* surface reaction CH3CH_ads → CH2CH_ads + H_ads on single-crystal Mo(110): harmonic transition-state theory on RPBE//rev-vdW-DF2 base-10 logarithm of the forward reaction rate constant in s⁻¹ at 200 °C 11.4, base-10 logarithm of the forward reaction rate constant in s⁻¹ at 300 °C 11.7, base-10 logarithm of the forward reaction rate constant in s⁻¹ at 400 °C 11.9, log₁₀(k_−1/s⁻¹), reverse step, per site with θ = 1 for each reacting adsorbate, T = 300 °C 5.9
* clean C54-TiSi2(001), C atom (bonded to 3 H and C; 2.5 Å above the adsorbate-free surface's top heavy atom) of intact adsorbed acetone, surface coverage 0.64 nm⁻²: r2SCAN+rVV10 (remark: the thin slab distorts; the surface is metastable, as it has a lower form) d_min(C–H) 1.09 Å, max. C-H bond distance 1.11 Å, interatomic distance between bonded C atoms 1.52 Å